First-principles data

Crystal & Space group & Theory & Result \\
\hline
K3PO3S & P21/m & r²SCAN & volume 19.2 Å³/atom \\
ilmenite-type MgGeO3 & R-3 & r²SCAN & electrons per atom (filled shells, Ge 4s) 0.6; band centre from the valence band top (filled shells, Ge 4s) -6.97 eV; electrons per atom (filled shells, Ge 4p) 0.9; band centre from the valence band top (filled shells, Ge 4p) -3.96 eV; electrons per atom (filled shells, O 2p) 5.2; band centre from the valence band top (filled shells, O 2p) -2.06 eV \\